DFT results

r2SCAN meta-GGA run on Hf9Ta2NbO3 (space group P-3m1) finished: D_calc = 13.45 g/cm3, mean nearest-neighbor separation = 2.396 Å, cell parameter a = 6.260 Å, cell parameter along the c axis = 7.672 Å, average bond length from Nb to its 12 closest atoms = 3.135 Å, average bond length from Ta to its 12 closest atoms = 3.129 Å